Calculated properties

Formula	Case	Functional	Remark	Result
melt-quenched amorphous InGaZnO₄ (quench rate 270 K/ps)	O atom (neighbours Ga at 1.79 Å (which has 4 O), Zn at 1.95 Å (5 O), Zn at 1.96 Å (4 O)), quenched structure 7, no defects, broadening of 1 eV, energy axis shifted so the ZnO peak matches experiment	LAK with a full core hole on r2SCAN geometries	such values missed their lab check; a learned potential made the glass	onset of the O K-edge absorption (where the cross-section reaches 0.25 Mb) 531.94 eV; centroid of the O K-edge absorption (over 528 to 548 eV) 538.36 eV; peak energy of the O K-edge absorption (1st of 2 peaks) 536.2 eV; peak energy of the O K-edge absorption (2nd of 2 peaks) 539.1 eV
non-crystalline In-Ga oxide of metal composition In:Ga = 2:1	O atom (neighbours Ga at 1.84 Å (which has 4 O), In at 2.08 Å (5 O), In at 2.19 Å (5 O); 2.13 Å from the defect) at an O vacancy (charge +2; the missing O was bonded to 2 In and 1 Ga; nearest metals Ga at 2.0 Å, In at 2.3 Å, In at 2.6 Å, Ga at 2.9 Å and Ga at 3.7 Å), 1 eV line broadening, absolute energy scale set by the measured peak of ZnO	r2SCAN with half a core hole	such values missed their lab check; a learned potential made the glass	onset of the O K-edge absorption (where the cross-section reaches 0.25 Mb) 531.59 eV; centroid of the O K-edge absorption (over 528 to 548 eV) 538.52 eV; peak energy of the O K-edge absorption (1st of 3 peaks) 534.8 eV; peak energy of the O K-edge absorption (2nd of 3 peaks) 537.6 eV; peak energy of the O K-edge absorption (3rd of 3 peaks) 543.8 eV